Computed values

With DFT-LDA, we obtain for Nb1 P4 Ta3 (Pm, #6) (-2.4% uniaxial strain along [100]) a mean density of states in a window of roughly ±0.2 eV centred on EF of 0.359 states/eV per atom. Calculations on MgAu3 (Pm-3m) with DFT-LDA yield a mean density of states in a window of roughly ±0.2 eV centred on EF of 0.315 states/eV per atom.